First-principles data

1. Tl₂Ta₃HS₆ in P6₃/mcm, #193: DFT-r2SCAN formation energy -1.01 eV/atom
2. Hf₉Ta₇N₂₄ in P2, #3: DFT-r2SCAN formation energy -1.57 eV/atom